Calculated properties

Within r2SCAN+rVV10, CaLa2ZrAs4 (P2/m) is found to have an electron occupation of the 5d subshell per lanthanum atom of 2.0, an electron occupation of the 4f subshell per lanthanum atom of 0.2, an occupied La 4f band center relative to the Fermi level of -1.32 eV, an electron occupation of the 4d subshell per zirconium atom of 2.7, an electron occupation of the 4s subshell per arsenic atom of 1.6 and an occupied As 4s band center relative to the Fermi level of -9.94 eV.
Within DFT (r2SCAN), cubic B1 Ga2 Pd6 (Fm$\bar{3}$m, no. 225) is found to have an electron occupation of the 4d subshell per palladium atom of 9.2, an occupied Pd 4d band center relative to the Fermi level of -3.65 eV, an electron occupation of the 4s subshell per gallium atom of 1.2, an occupied Ga 4s band center relative to the Fermi level of -6.89 eV, an electron occupation of the 4p subshell per gallium atom of 1.9 and an occupied Ga 4p band center relative to the Fermi level of -4.14 eV.
Within r2SCAN+rVV10, Cs3YSc2Se6 (C2/m) is found to have an electron occupation of the 5p subshell per cesium atom of 6.0, a Cs 5p-band center vs. VBM (occupied states) of -8.63 eV, an electron occupation of the 4d subshell per yttrium atom of 1.8, an electron occupation of the 3d subshell per scandium atom of 1.6, an electron occupation of the 4p subshell per selenium atom of 4.9 and a Se 4p-band center vs. VBM (occupied states) of -1.73 eV.
triclinic C$_6$H$_{15}$BaO$_{13}$P$_3$ (P$\bar{1}$, no. 2) was studied in r2SCAN+rVV10, where its electron occupation of the 5p subshell per barium atom equals 6.0, its Ba 5p-band center vs. VBM (occupied states) equals -9.74 eV, its electron occupation of the 1s subshell per hydrogen atom equals 0.4, its H 1s-band center vs. VBM (occupied states) equals -6.27 eV, its electron occupation of the 2p subshell per carbon atom equals 3.0 and its C 2p-band center vs. VBM (occupied states) equals -4.06 eV.
rhombohedral Ba1 Cu1 Ga1 Zn1 (R3m, no. 160) was studied in DFT (r2SCAN), where its electron occupation of the 5p subshell per barium atom equals 6.0, its occupied Ba 5p band center relative to the Fermi level equals -14.19 eV, its electron occupation of the 3d subshell per copper atom equals 9.8, its occupied Cu 3d band center relative to the Fermi level equals -3.26 eV, its electron occupation of the 3d subshell per zinc atom equals 10 and its occupied Zn 3d band center relative to the Fermi level equals -7.57 eV.
In(SO4)(OH) (C2/c) was studied in DFT (r2SCAN), where its electron occupation of the 3p subshell per sulfur atom equals 1.2, its S 3p-band center vs. VBM (occupied states) equals -6.14 eV, its electron occupation of the 2p subshell per oxygen atom equals 4.9 and its O 2p-band center vs. VBM (occupied states) equals -2.72 eV.
Within r2SCAN+U, orthorhombic Ba4 Cr1 La1 O15 Ti4 (Cmmm, no. 65) is found to have an electron occupation of the 5p subshell per barium atom of 5.9, a Ba 5p-band center vs. VBM (occupied states) of -10.74 eV, an electron occupation of the 5d subshell per lanthanum atom of 1.1, a La 5d-band center vs. VBM (occupied states) of -3.22 eV, an electron occupation of the 4f subshell per lanthanum atom of 0.2 and a La 4f-band center vs. VBM (occupied states) of -2.18 eV.
Within DFT (r2SCAN), trigonal O9 Rh1 Sr3 Ti2 (P$\bar{3}$m1, no. 164) is found to have an electron occupation of the 4d subshell per rhodium atom of 6.9, an occupied Rh 4d band center relative to the Fermi level of -3.77 eV, an electron occupation of the 3d subshell per titanium atom of 2.0, an occupied Ti 3d band center relative to the Fermi level of -4.20 eV, an electron occupation of the 2p subshell per oxygen atom of 5.0 and an occupied O 2p band center relative to the Fermi level of -3.30 eV.
Within DFT (r2SCAN), monoclinic Ga2 Mg1 Ru1 (P2$_1$/c, no. 14) is found to have an electron occupation of the 4d subshell per ruthenium atom of 7.7, an occupied Ru 4d band center relative to the Fermi level of -2.23 eV, an electron occupation of the 4s subshell per gallium atom of 1.1, an occupied Ga 4s band center relative to the Fermi level of -6.75 eV, an electron occupation of the 4p subshell per gallium atom of 2.3 and an occupied Ga 4p band center relative to the Fermi level of -3.50 eV.
Within DFT (r2SCAN), tetragonal Al1 Ge1 Pd6 (P4/mmm, no. 123) is found to have an electron occupation of the 4d subshell per palladium atom of 9.3, an occupied Pd 4d band center relative to the Fermi level of -2.82 eV, an electron occupation of the 3p subshell per aluminum atom of 1.9, an occupied Al 3p band center relative to the Fermi level of -3.90 eV, an electron occupation of the 4s subshell per germanium atom of 1.5 and an occupied Ge 4s band center relative to the Fermi level of -8.29 eV.
Within DFT (r2SCAN), orthorhombic Mg2 Ni2 Y5 (Cmce, no. 64) is found to have an electron occupation of the 4d subshell per yttrium atom of 2.2, an occupied Y 4d band center relative to the Fermi level of -1.53 eV, an electron occupation of the 3d subshell per nickel atom of 8.9 and an occupied Ni 3d band center relative to the Fermi level of -2.10 eV.
triclinic Ba2 F18 Ni7 (P$\bar{1}$, no. 2) was studied in r2SCAN+U, where its electron occupation of the 5p subshell per barium atom equals 6.0, its Ba 5p-band center vs. VBM (occupied states) equals -9.83 eV, its electron occupation of the 3d subshell per nickel atom equals 8.1, its Ni 3d-band center vs. VBM (occupied states) equals -1.73 eV, its electron occupation of the 2p subshell per fluorine atom equals 5.8 and its F 2p-band center vs. VBM (occupied states) equals -3.11 eV.
Within DFT (r2SCAN), rhombohedral As1 Bi1 Zr2 (R3m, no. 160) is found to have an electron occupation of the 4s subshell per arsenic atom of 1.5, an occupied As 4s band center relative to the Fermi level of -12.04 eV, an electron occupation of the 4p subshell per arsenic atom of 3.7 and an occupied As 4p band center relative to the Fermi level of -4.19 eV.
Within r2SCAN+U, triclinic Cu2 Fe1 O24 P6 Ti3 (P1, no. 1) is found to have an electron occupation of the 3p subshell per phosphorus atom of 1.0, an occupied P 3p band center relative to the Fermi level of -6.90 eV, an electron occupation of the 2p subshell per oxygen atom of 5.0 and an occupied O 2p band center relative to the Fermi level of -4.67 eV.
monoclinic Au5 Ca4 Si3 (Cm, no. 8) was studied in DFT (r2SCAN), where its electron occupation of the 5d subshell per gold atom equals 9.7, its occupied Au 5d band center relative to the Fermi level equals -5.04 eV, its electron occupation of the 3p subshell per silicon atom equals 3.6 and its occupied Si 3p band center relative to the Fermi level equals -3.14 eV.
orthorhombic In5 Te1 (Cmmm, no. 65) was studied in DFT (r2SCAN), where its electron occupation of the 5p subshell per tellurium atom equals 4.1 and its occupied Te 5p band center relative to the Fermi level equals -2.96 eV.
Within r2SCAN+rVV10, C10H9BrClNO2 (P21) is found to have an electron occupation of the 2p subshell per carbon atom of 2.7, a C 2p-band center vs. VBM (occupied states) of -4.75 eV, an electron occupation of the 1s subshell per hydrogen atom of 0.7, a H 1s-band center vs. VBM (occupied states) of -5.59 eV, an electron occupation of the 2p subshell per oxygen atom of 4.6 and an O 2p-band center vs. VBM (occupied states) of -3.43 eV.
SbSe2 (Cmcm) was studied in r2SCAN+rVV10, where its electron occupation of the 5s subshell per antimony atom equals 1.9, its occupied Sb 5s band center relative to the Fermi level equals -8.73 eV, its electron occupation of the 5p subshell per antimony atom equals 2.5, its electron occupation of the 4p subshell per selenium atom equals 4.3 and its occupied Se 4p band center relative to the Fermi level equals -2.97 eV.
rhombohedral Bi1 Fe2 O6 Y1 (R3, no. 146) was studied in r2SCAN+U, where its electron occupation of the 4d subshell per yttrium atom equals 1.1, its Y 4d-band center vs. VBM (occupied states) equals -3.38 eV, its electron occupation of the 6s subshell per bismuth atom equals 1.8, its Bi 6s-band center vs. VBM (occupied states) equals -8.32 eV, its electron occupation of the 6p subshell per bismuth atom equals 1.3 and its Bi 6p-band center vs. VBM (occupied states) equals -3.91 eV.
orthorhombic Eu1 Ge3 H2 K3 O10 (Pnma, no. 62) was studied in DFT (r2SCAN), where its electron occupation of the 1s subshell per hydrogen atom equals 0.3 and its H 1s-band center vs. VBM (occupied states) equals -6.42 eV.
Within DFT (r2SCAN), Ba2Ga3Ge5 (P-4m2) is found to have an electron occupation of the 5p subshell per barium atom of 5.9, an occupied Ba 5p band center relative to the Fermi level of -14.07 eV, an electron occupation of the 4s subshell per gallium atom of 1.2, an occupied Ga 4s band center relative to the Fermi level of -6.52 eV, an electron occupation of the 4p subshell per gallium atom of 2.2 and an occupied Ga 4p band center relative to the Fermi level of -3.57 eV.
Within DFT (r2SCAN), orthorhombic La4 Ni1 Pd3 (Pmm2, no. 25) is found to have an electron occupation of the 4d subshell per palladium atom of 9.2 and an occupied Pd 4d band center relative to the Fermi level of -3.45 eV.
monoclinic N6 Sc1 Ti3 Zr2 (C2/m, no. 12) was studied in DFT (r2SCAN), where its electron occupation of the 2p subshell per nitrogen atom equals 4.2 and its occupied N 2p band center relative to the Fermi level equals -5.16 eV.
Within DFT (r2SCAN), LaNi8P2 (C2/m) is found to have an electron occupation of the 3p subshell per phosphorus atom of 3.8 and an occupied P 3p band center relative to the Fermi level of -5.47 eV.
triclinic C$_{14}$H$_{14}$Cu$_2$I$_2$N$_4$ (P$\bar{1}$, no. 2) was studied in r2SCAN+rVV10, where its electron occupation of the 1s subshell per hydrogen atom equals 0.7, its H 1s-band center vs. VBM (occupied states) equals -6.86 eV, its electron occupation of the 5p subshell per iodine atom equals 5.6 and its I 5p-band center vs. VBM (occupied states) equals -2.02 eV.
Within DFT (r2SCAN), orthorhombic P1 Te1 Y1 (Pnma, no. 62) is found to have an electron occupation of the 4d subshell per yttrium atom of 2.0, an occupied Y 4d band center relative to the Fermi level of -3.28 eV, an electron occupation of the 3p subshell per phosphorus atom of 3.5, an occupied P 3p band center relative to the Fermi level of -3.31 eV, an electron occupation of the 5s subshell per tellurium atom of 1.7 and an occupied Te 5s band center relative to the Fermi level of -11.24 eV.
Within DFT (r2SCAN), tetragonal B1 N3 Sr3 (P4/mmm, no. 123) is found to have an electron occupation of the 2p subshell per boron atom of 1.6, a B 2p-band center vs. VBM (occupied states) of -4.82 eV, an electron occupation of the 2p subshell per nitrogen atom of 4.6 and a N 2p-band center vs. VBM (occupied states) of -2.87 eV.
Sc5SbSe5 (C2/m) was studied in DFT (r2SCAN), where its electron occupation of the 4p subshell per selenium atom equals 4.8 and its occupied Se 4p band center relative to the Fermi level equals -4.26 eV.
Within r2SCAN+U, orthorhombic Ca1 Mn2 O6 Sr1 (Cmmm, no. 65) is found to have an electron occupation of the 3d subshell per manganese atom of 4.8, a Mn 3d-band center vs. VBM (occupied states) of -4.33 eV, an electron occupation of the 2p subshell per oxygen atom of 5.1 and an O 2p-band center vs. VBM (occupied states) of -2.56 eV.
Within DFT (r2SCAN), orthorhombic Ca1 Cu1 Sn4 (Cmcm, no. 63) is found to have an electron occupation of the 3d subshell per copper atom of 9.7, an occupied Cu 3d band center relative to the Fermi level of -3.64 eV, an electron occupation of the 5s subshell per tin atom of 1.6, an occupied Sn 5s band center relative to the Fermi level of -7.02 eV, an electron occupation of the 5p subshell per tin atom of 2.8 and an occupied Sn 5p band center relative to the Fermi level of -2.97 eV.
Within DFT (r2SCAN), monoclinic Ba6 Cu1 In2 N1 (C2/m, no. 12) is found to have an electron occupation of the 5p subshell per indium atom of 3.1, an occupied In 5p band center relative to the Fermi level of -0.57 eV, an electron occupation of the 2p subshell per nitrogen atom of 4.7 and an occupied N 2p band center relative to the Fermi level of -1.96 eV.
Within r2SCAN+rVV10, tetragonal In1 P1 S4 (P$\bar{4}$2c, no. 112) is found to have an electron occupation of the 5s subshell per indium atom of 0.9, an In 5s-band center vs. VBM (occupied states) of -5.89 eV, an electron occupation of the 5p subshell per indium atom of 1.5, an electron occupation of the 3p subshell per phosphorus atom of 2.8, an electron occupation of the 3p subshell per sulfur atom of 4.5 and a S 3p-band center vs. VBM (occupied states) of -2.22 eV.